First-principles data

SOGGA gives TaNi2B4 in Immm, orthorhombic (under 4.5 GPa pressure) a density of states within about 0.2 eV of the Fermi level of 0.383 states/eV per atom. PBEsol predicts that Pd3Cu2AgIn2 in R3m, rhombohedral (same cell size and shape as Pd3Au2AgIn2) has a density of states within about 0.2 eV of the Fermi level of 0.391 states/eV per atom. r2SCAN predicts that MoRu6 in C2/m has a density of states within about 0.2 eV of the Fermi level of 1.038 states/eV per atom. WC gives PdNi2B in Cmcm, orthorhombic (biaxially strained by +1% in the (001) plane) a density of states within about 0.2 eV of the Fermi level of 0.657 states/eV per atom. WC predicts that Rb3CrTe4 in I-43m, cubic (biaxially strained by -1.5% in the (001) plane) has a density of states within about 0.2 eV of the Fermi level of 0.563 states/eV per atom, a spin polarisation near the Fermi level of 98.36 % and a largest spin moment on one atom of 1.886 μB. BEEF-vdW gives Cu2AgIn4 in R-3m a density of states within about 0.2 eV of the Fermi level of 0.404 states/eV per atom. AM05 predicts that Y2PdMn3Al4 in P-4m2, tetragonal has a density of states within about 0.2 eV of the Fermi level of 0.872 states/eV per atom, a spin polarisation near the Fermi level of -20.94 % and a largest spin moment on one atom of 3.253 μB. LAK gives LiZrPdIn in P4/nmm, tetragonal a density of states within about 0.2 eV of the Fermi level of 0.300 states/eV per atom. r2SCAN+SOC gives Ni3Si in Pm-3m a density of states within about 0.2 eV of the Fermi level of 0.553 states/eV per atom. N12 predicts that CaLaCo2Si4 in Amm2, orthorhombic has a density of states within about 0.2 eV of the Fermi level of 0.622 states/eV per atom. PBEsol predicts that Co4Fe5Ni in P2/m, monoclinic has a density of states within about 0.2 eV of the Fermi level of 0.661 states/eV per atom, a spin polarisation near the Fermi level of -56.00 % and a largest spin moment on one atom of 2.689 μB. HSE06 predicts that ordered LaSe0.8S0.2 in I4/mmm, tetragonal has a density of states within about 0.2 eV of the Fermi level of 0.493 states/eV per atom. HSE06 gives Ga2Sb2Se3Te3 in Imm2 (on the lattice of Sc2Sb2Se3Te3) a density of states within about 0.2 eV of the Fermi level of 0.283 states/eV per atom. PBEsol predicts that Ti8Ir in I4/mmm, tetragonal has a density of states within about 0.2 eV of the Fermi level of 1.708 states/eV per atom. r2SCAN predicts that Mg2La3Sn in Cmmm, orthorhombic has a density of states within about 0.2 eV of the Fermi level of 0.912 states/eV per atom. r2SCAN predicts that ordered Hf0.2Ti0.8N in I4/mmm, tetragonal (+1.5% strain applied along the [110] axis) has a density of states within about 0.2 eV of the Fermi level of 0.420 states/eV per atom, an energy relative to the unstrained cell of 3.631 meV/atom and a uniaxial stress, positive in tension of 7.398 GPa. PBEsol predicts that Lu4CSe3 in Cmmm, orthorhombic has a density of states within about 0.2 eV of the Fermi level of 0.284 states/eV per atom. LDA predicts that Nb2AlMo in Fm-3m, cubic has a density of states within about 0.2 eV of the Fermi level of 1.045 states/eV per atom and a mean Fermi velocity of 3.198 10⁵ m/s. r2SCAN gives Na2Sc2As2O in I4/mmm (+3.6% uniaxial strain along [001], other dimensions held) a density of states within about 0.2 eV of the Fermi level of 0.058 states/eV per atom, an energy relative to the unstrained cell of 5.802 meV/atom and a uniaxial stress, positive in tension of 2.488 GPa. r2SCAN+SOC gives CuCoSe2 in P-4m2 (remark: not the ground state) a density of states within about 0.2 eV of the Fermi level of 0.883 states/eV per atom, a largest spin moment on one atom of 2.209 μB and a largest orbital moment on one atom, in size of 0.157 μB. r2SCAN+rVV10 predicts that Zr5Al2C2N in R-3m, rhombohedral has a density of states within about 0.2 eV of the Fermi level of 0.322 states/eV per atom. PBEsol gives a sheet of NbWTe4 (+2% uniaxial strain in its plane, at right angles to a shortest lattice vector, other dimensions held) a density of states within about 0.2 eV of the Fermi level of 0.730 states/eV per atom, an energy relative to the unstrained cell of 3.563 meV/atom and a uniaxial stress, positive in tension of 1.616 N/m. r2SCAN+rVV10 gives Cr2NiPt5 in I4/mmm, tetragonal a density of states within about 0.2 eV of the Fermi level of 0.896 states/eV per atom, a spin polarisation near the Fermi level of 32.34 % and a largest spin moment on one atom of 3.094 μB. vdW-DF-C09 gives La4Ga3Sn in Pmm2, orthorhombic a density of states within about 0.2 eV of the Fermi level of 1.033 states/eV per atom.